DFT results

Task: estimate the DFT-PBEsol result for a (110) slab of RuCo3Al4 in P4/mmm (4.1 Å thick layer).
Answer: average nearest-neighbor distance 2.448 Å, film thickness t from the outermost nuclear positions 2.249 Å and separation of the closest pair of atoms 2.433 Å

Task: estimate the DFT-PBE result for a (010) slab of VW in Cmmm (11.0 Å thick layer).
Answer: E_vac − EF 4.8 eV

Task: estimate the r²SCAN+D3(BJ) result for a sheet of BiSbSeTe2 in P2/m (layer number N = 1) (remark: doubtful: the k-mesh, or the interpolation on it, may be too coarse).
Answer: cleavage energy Ecl 0.3 J/m²

Q: What does DFT-PBEsol give for Si8Ge3C in Pm?
A: The V/N is 18 Å³/atom.

Q: What does revTPSS give for N substituting for B (site 3 of 3) in hP12-WB2 in P63/mmc (12.5% N)?
A: The electronic density of states near the Fermi level (within about 0.4 eV) is 0.310 states/eV per atom.

Q: What does PBE+D3(BJ) give for phosphorus on the sulfur site (P_S) (site 4 of 7) in W2Mo2S7Se in Cm (substituted fraction x = 1/14)?
A: The substitution energy E_sub is 1.8 eV.

Q: What does PW91 give for a (001) slab of Al2Cu in Immm (4.1 Å thick layer)?
A: The electronic density of states near the Fermi level (within about 0.2 eV) is 0.388 states/eV per atom.

Task: estimate the DFT (LDA) result for tantalum on the hafnium site (Ta_Hf) (site 3 of 3) in Hf3ZrS3Se5 in P3m1 (substituted fraction x = 1/9) (remark: doubtful: the moment doesn't fit the electron count, so bands are partly filled on this k-mesh).
Answer: total magnetization of the cell 0.577 Bohr magnetons and maximum local spin moment 0.221 Bohr magnetons

Q: What does HSEsol give for AlBN2 in P3m1?
A: The calculated minimum direct band gap is 6.563 eV.

Task: estimate the DFT (r2SCAN) result for Pb2SO in Pmc21.
Answer: conduction-band effective mass 0.40 m0

Q: What does PBE+D3 give for a sheet of BiSbTe3 in R3m (layer number N = 1)?
A: The EA is 4.1 eV.

Task: estimate the PW91 result for a neutral boron antisite on the silicon site (B_Si) in LiBSiO4 in I-4 (calculated in a cell of 35 atoms).
Answer: total magnetization of the cell 1 Bohr magnetons and maximum local spin moment 0.185 Bohr magnetons